Calculated properties

LAK on r²SCAN geometries run on a-InGaZnO4 at a low density of 4.75 g/cm³, Ga atom (bonded to 4 O; 3.35 Å from the defect) at an O vacancy (charge 0; the missing O was bonded to 2 In and 1 Ga; nearest metals Ga at 1.4 Å, In at 1.7 Å, In at 2.3 Å, Ga at 3.3 Å and Zn at 3.8 Å) (remark: such values missed their lab check; a learned potential made the glass) finished: ⁷¹Ga quadrupolar coupling constant C_Q = 12.9 MHz